a-SiO2 with 4.1 F/nm², butanethiol adsorbed, supercell area of 1.45 nm²; r²SCAN+rVV10 (remark: one patch of a glass that a learned potential made; the slab has a lower form); shortest adsorbate–surface H–F distance (H of the adsorbate, F of the surface): 2.35 Å; Q_Bader(adsorbate): 0.04 e
F-terminated TiN(111) (a full F monolayer on the sites of the next N layer), H2 adsorbed, supercell area of 0.93 nm²; r²SCAN+rVV10; shortest adsorbate–surface H–F distance (H of the adsorbate, F of the surface): 2.83 Å; Q_Bader(adsorbate): 0.01 e